ordered Ga0.5Al0.5P (11-20) surface (space group R-3m, no. 166), thickness t = 3.8 Å | HSE | conduction band minimum below the vacuum level 4.22 eV
MgNi (space group P63/mmc), (10-10) surface, 12.9 Å film | MACE-MPA-0 (machine-learned potential) | specific surface energy 1.44 J/m2
YRhBC (space group P4/nmm), N substituting for C, 1 in 8 | HSE | mean density of states in a window of roughly ±0.4 eV centred on E_F 0.293 states/eV per atom
CaV2O5 (space group P2_1/m, no. 11) | OFR2 | maximum atom-resolved spin moment 0.941 μ_B
Co4Ni (001) surface (space group Immm, no. 71), thickness t = 6.1 Å | SevenNet-0 (machine-learned potential) | specific surface energy 2.19 J/m2
ordered ZrIrSi0.5Ge0.5 (space group Pmn2_1, no. 31) | HSE | atomic volume 16.3 Å3/atom
ordered HfS1.75Se0.25 (space group Cm, no. 8), 2D sheet, 2-layer stack | HSE06+D3(BJ) | valence band maximum below the vacuum level 6.76 eV
MnFeB3 (space group Cmcm), (001) surface, 8.8 Å film | r²SCAN | specific surface energy 2.58 J/m2
BeZnSe2 (110) surface (space group Pmn2_1, no. 31), thickness t = 10.2 Å | HSEsol | valence band maximum below the vacuum level 5.93 eV
RbNa2SbO4 (100) surface (space group I-42m, no. 121), thickness t = 11.9 Å | GGA-PBEsol | conduction band minimum below the vacuum level 3.91 eV
Ni2SiO4 spinel, Ir_Si defect, 1/4 substitution | r²SCAN | total spin moment m_s of the cell 15 μ_B | maximum atom-resolved spin moment 1.647 μ_B
Sc7In (space group Fm-3m, no. 225), Lu_Sc defect (next to 2 In and 10 Sc), 1/28 substitution | r2SCAN+SOC | substitution energy 0.04 eV
FePt3Ni4 (space group Immm), (010) surface, 7.5 Å film | r²SCAN | mean density of states in a window of roughly ±0.2 eV centred on E_F 0.912 states/eV per atom | spin polarization P close to the Fermi level -66.54 % | maximum atom-resolved spin moment 3.512 μ_B
Ba2CdP2 (100) surface (space group Cmc2_1, no. 36), thickness t = 6.7 Å | HSE | theoretical bandgap energy 1.32 eV
BaCoGa6 (space group P4/mmm, no. 123) | PET-OMat-S (machine-learned potential) | bulk elastic modulus 60 GPa
ZrNb2WN4 (11-20) surface (space group P3m1, no. 156), thickness t = 5.9 Å | GGA-PBEsol | work function Φ 3.87 eV